formula, theory, remark, log10 of the rate per molecule in s⁻¹ at a co-reactant partial pressure of 100 Pa and 200 °C, log10 of the rate per molecule in s⁻¹ at a co-reactant partial pressure of 100 Pa and 300 °C, log10 of the rate per molecule in s⁻¹ at a co-reactant partial pressure of 100 Pa and 400 °C
the gas-phase reaction WOBr4 + SiH4 → W(O)HBr3 + SiH3Br, transition-state theory on CCSD(T)//PBE0-D3(BJ), not checked against measurements, -5.4, -4.0, -3.0
gas-phase reaction SnBr4 + H2O → SnBr3(OH) + HBr, transition-state theory on ωB97M-V//PBE0-D3(BJ), not checked against measurements; the barrier from the reactants' complex may be much higher, -5.3, -3.7, -2.6
the gas-phase reaction Mo(NtBu)2(NMe2)2 + H2O → Mo(NtBu)2(NMe2)(OH) + HNMe2, transition-state theory on ωB97M-V//PBE0-D3(BJ), not checked against measurements; the barrier from the reactants' complex may be much higher, -0.2, 0.2, 0.4
gas-phase reaction NiBr2 + SiH4 → NiHBr + SiH3Br, transition-state theory on ωB97M-V//PBE0-D3(BJ), not checked against measurements; the saddle lies below the separated products; the program warned about an electronic state; oxidative addition wasn't searched, -2.6, -1.3, -0.4